Simulation summary

r²SCAN predicts that Al on Sc's site next to interstitial H in cubic Sc2O3 (Ia-3) (charge +1, on the Sc site with 6 O at 2.12 Å, atom: Al with 6 O at 1.88 to 2.06 Å, part of the defect) has a Bader charge of Al (ground state) of 2.52 e. r2SCAN on r2SCAN+rVV10 geometries predicts that an Al atom (in AlCl2; bonded to 2 Cl, and to 2 O of the surface) of the adsorbed product of the step O-H* + AlCl3 → O-AlCl2* + HCl on wurtzite ZnO(10-10) hydroxylated to 3.0 terminal and 3.0 bridging OH plus 3.0 adsorbed H2O per nm² (surface coverage 0.75 nm⁻²) (remark: the product may have lower forms) has a Bader charge of Al (ground state) of 2.43 e, a Bader charge of Al (with the core hole, counting its charge) of 2.75 e and an adsorbate's gain of Bader electrons with the core hole (which overstates the charge transfer) of 0.33. r2SCAN on r2SCAN+rVV10 geometries gives a surface Al atom (bonded to 3 N, and to F of the adsorbate; 1.7 Å below the adsorbate-free surface's top heavy atom) beside reacted CF2 (split into C (on Al and N) and 2 × F (on Al)) on AlN(0001), with three F for every four top Al atoms (coverage 1.00 per nm²) (remark: the slab has an unscreened polarization field; other products may be lower) a Bader charge of Al (ground state) of 2.44 e and a Bader charge of Al (with the core hole, counting its charge) of 2.79 e. r²SCAN gives Al interstitial migration in orthorhombic RhSi (Pnma) (lattice constants ordered as b < a < c) a Bader charge of Al (at the transition state) of 2.14 e, a magnetic moment of Al (at the transition state) of 0 μB, a relaxation volume (at the transition state) of 17.6 Å³, a shortest Al-Rh distance (at the transition state) of 2.33 Å and a shortest Al-Si distance (at the transition state) of 2.43 Å. r²SCAN predicts that Al on Y's site next to a vacancy of O in cubic Y2O3 (Ia-3) (charge +2, on the Y site with 6 O at 2.25 to 2.33 Å, atom: Al with 4 O at 1.82 to 1.85 Å, part of the defect) has a Bader charge of Al (ground state) of 2.46 e. r²SCAN predicts that a complex of an Al atom occupying a Ga lattice site and an Al atom occupying a Ga lattice site in GaN (charge 0, atom: Al with 4 N at 1.89 to 1.90 Å, part of the defect) has a Bader charge of Al (ground state) of 2.41 e. r2SCAN on r2SCAN+rVV10 geometries predicts that an Al atom (bonded to 3 Cl, and to N of the surface) of intact adsorbed AlCl3 on fully NH-covered TiN(111), with NH on the N sites that continue the bulk lattice (surface coverage 1.08 nm⁻²) (remark: an idealized termination; a bond of the surface opens) has a Bader charge of Al (ground state) of 2.39 e, a Bader charge of Al (with the core hole, counting its charge) of 2.53 e and an adsorbate's gain of Bader electrons with the core hole (which overstates the charge transfer) of 0.49. r2SCAN on r2SCAN+rVV10 geometries predicts that a surface Al atom (bonded to 9 Al, and to Ga of the adsorbate; level with the adsorbate-free surface's top heavy atom; one of 3 alike) beside the adsorbed product of the step GaMe3 → GaMe2* + Me* on bare Al(111) (coverage 0.91 per nm²) (remark: the product may have lower forms) has a Bader charge of Al (ground state) of 0.07 e, a Bader charge of Al (with the core hole, counting its charge) of -1.36 e and a range of the initial-state Al 2p3/2 shifts over the like atoms (highest less lowest) of 0.16 eV. r²SCAN predicts that Al interstitial in a-As2Se3 (charge q = +1, average of all cells) (remark: a learned potential made the glass; the guest binds to a flaw of the glass in some cells) has a Bader charge of Al (at the start of migration) of 2.20 e, a net spin moment (at the start of migration) of 0.0 μB, a distance from Al to its nearest atom (at the start of migration) of 2.38 Å and a strain energy of the glass (at the start of migration) of 1.98 eV.